Calculated properties

| Formula | Space group | System | Theory | Remark | Electron work function [eV] |
|---|---|---|---|---|---|
| Ti2Nb2CN3 | P4mm | (110) surface, 8.7 Å film | r2SCAN+rVV10 | - | 3.12 |
| AlCuPt (110) | No. 216 | 6.1-Å-thick slab | DFT (PBEsol) | - | 4.63 |
| marcasite-type nickel diselenide (001) | No. 58 | 5.4-Å-thick slab | DFT (PBEsol) | - | 4.85 |
| AlGa2Ni2 (11-20) | No. 164 | 6.0-Å-thick slab | TASK | - | 4.60 |
| CuSn2 (001) | No. 62 | 17.6-Å-thick slab | SG4 | - | 4.28 |
| Ag3Zn3In | P63/m | (0001) surface, 4.6 Å film | HSE06 hybrid DFT | - | 4.21 |
| Ba2S3Y | - | thin film exposing the (010) face, around 13 Å in thickness, indices relative to the ordered structure's axes | rev-vdW-DF2 | - | 2.76 |
| Mn2Ag2AlS6 | C2/m | (110) surface, 9.7 Å film | DFT-LDA | - | 5.71 |
| AgCl3Co | - | neutral missing Ag atom (v_Ag) in a sheet, periodic cell with 20 atoms | vdW-DF2 | not the ground state; doubtful | 6.86 |
| AuPt2 (100) | No. 139 | 5.6-Å-thick slab | v2-sregTM | - | 5.33 |
| Co4Fe4NiPt (010) | No. 38 | 7.2-Å-thick slab | DFT (PBEsol) | - | 4.77 |
| AsCrPd (010) | No. 62 | 7.5-Å-thick slab | DFT (PBEsol) | - | 4.67 |
| CNb2Sb (11-20) | No. 166 | 11.4-Å-thick slab | BLYP | - | 3.49 |
| Hf2Te3 (100) | No. 11 | 13.9-Å-thick slab | r2SCAN meta-GGA | - | 4.30 |
| O3RuV (010) | No. 2 | 8.5-Å-thick slab | r2SCAN meta-GGA | doubtful | 4.38 |
| AsLaNiRhSn (100) | No. 129 | 4.3-Å-thick slab | r2SCAN meta-GGA | - | 3.94 |
| HfZrTaSe6 | - | sheet | DFT (PBEsol) | - | 5.07 |
| ZrNbMn2 | Fm-3m | (110) surface, 6.5 Å film | MS-PBEl | - | 4.02 |
| Au2CuGaSc4 (11-20) | No. 166 | 9.4-Å-thick slab | HSE06 hybrid DFT | - | 3.71 |
| AlCaGa2InIr (001) | No. 51 | 7.1-Å-thick slab | DFT (PBEsol) | - | 3.26 |
| CaPd2Sn | Pmmn | (100) surface, 11.4 Å film | r2SCAN meta-GGA | - | 3.61 |
| In3Ir2 (0001) | No. 164 | 16.5-Å-thick slab | HISS | - | 4.35 |
| Al2AuMg8 (001) | No. 71 | 21.4-Å-thick slab | r2SCAN meta-GGA | - | 4.01 |
| Ag6Ba2La (10-10) | No. 191 | 21.6-Å-thick slab | r2SCAN meta-GGA | - | 2.87 |